Computed values

Task: estimate the PET-OMat-S (machine-learned potential) result for Er on the Nb site (Er_Nb) in palmierite-type Ba3Nb2O8 (1 in every 4 substituted).
Answer: substitution energy 4.42 eV

Q: What does PBEsol give for Zr on the Hf site (Zr_Hf) (site 1 of 2) in Hf2TiNbSi8 in Pm (1 in every 4 substituted)?
A: The substitution energy is -0.29 eV.

Task: estimate the PBEsol result for a Fe4Rh5Cu(1 0 1) slab in P4/mmm (film thickness 8.8 Å).
Answer: density of states within about 0.2 eV of the Fermi level 0.997 states/eV per atom, spin polarisation near the Fermi level -18.43 % and largest spin moment on one atom 3.240 μB

Q: What does r2SCAN give for C on the Si site (C_Si) in Ge5Si in P31m (1 in every 6 substituted)?
A: The substitution energy is 1.94 eV.